DFT results

Calculations on O vacancy with added H near the amorphous HfO$_2$/amorphous Al$_2$O$_3$ interface (5.0 Å from interface 1 on the amorphous Al$_2$O$_3$ side) with DFT-r2SCAN (remark: one site in one model; the defect moves or rebonds away from this site; an unsure charge correction; a lower structure may be missing; the passivant doesn't stay bonded at the defect; includes a wider rearrangement of the stack; its depth differs with its charge; not checked against measurements) yield a binding energy (positive if bound) relative to a free H atom (Fermi level at the VBM of amorphous HfO2) of 4.52 eV and a binding energy (positive if bound) relative to a free H atom (Fermi level at mid-gap of amorphous HfO2) of 2.30 eV.
With HISS, we obtain for (N_O + H) near the a-SiO$_2$/a-InGaZnO$_4$ interface (model 2) (6.4 Å from interface 1 on the amorphous InGaZnO$_4$ side) (remark: one site in one model; includes a wider rearrangement of the stack; an unsure charge correction; its depth differs with its charge; not checked against measurements) a binding energy (positive if bound) relative to a free H atom (charge +5 before and after) of 4.46 eV, a binding energy (positive if bound) relative to a free H atom (Fermi level at the VBM of amorphous InGaZnO4) of 5.67 eV and a binding energy (positive if bound) relative to a free H atom (Fermi level at mid-gap of amorphous InGaZnO4) of 3.95 eV.
Calculations on an O vacancy with added H near the interface of SiO2 on the polar faces of GaN (1.4 Å into the amorphous SiO2 from interface 2, the N face, (000-1), of GaN against SiO2) with DFT-r2SCAN (remark: one site in one model; the passivant doesn't stay bonded at the defect; not checked against measurements) yield a binding energy (positive if bound) relative to a free H atom (charge +1 before and after) of 3.84 eV and a binding energy (positive if bound) relative to a free H atom (Fermi level at the CBM of GaN) of 2.20 eV.
Calculations on V_O+H near the interface of Al$_2$O$_3$ and As-terminated In$_{0.5}$Ga$_{0.5}$As(001) (1.0 Å deep in a-Al$_2$O$_3$ from interface 1 (top As-terminated (001) surface of In$_{0.5}$Ga$_{0.5}$As)) with HISS (remark: one site in one model; includes a wider rearrangement of the stack; not checked against measurements) yield a binding energy (positive if bound) relative to a free H atom (charge 0 before and after) of 0.71 eV, a binding energy (positive if bound) relative to a free H atom (Fermi level at the VBM of In0.5Ga0.5As) of 1.78 eV, a binding energy (positive if bound) relative to a free H atom (Fermi level at mid-gap of In0.5Ga0.5As) of 1.36 eV and a binding energy (positive if bound) relative to a free H atom (Fermi level at the CBM of In0.5Ga0.5As) of 1.36 eV.
With HISS, we obtain for a threefold-coordinated Ge defect (bonded to three Ge) to which H is added, near the interface of SiO$_2$ on (001)-oriented Ge (at a depth of 1.0 Å in the Ge from interface 2) (remark: one site in one model; a lower structure may be missing; not checked against measurements) a binding energy (positive if bound) relative to a free H atom (charge 0 before and after) of 3.20 eV, a binding energy (positive if bound) relative to a free H atom (Fermi level at the VBM of Ge) of 3.20 eV, a binding energy (positive if bound) relative to a free H atom (Fermi level at mid-gap of Ge) of 2.93 eV and a binding energy (positive if bound) relative to a free H atom (Fermi level at the CBM of Ge) of 2.47 eV.
With DFT-r2SCAN, we obtain for C on Si's site with added H near the interface of nitrided SiO2 on 4H-SiC(11-20) (0.9 Å into the 4H-SiC from interface 1) (remark: one site in one model; not checked against measurements) a binding energy (positive if bound) relative to a free H atom (charge -1 before and after) of 3.70 eV and a binding energy (positive if bound) relative to a free H atom (Fermi level at the CBM of 4H-SiC) of 3.46 eV.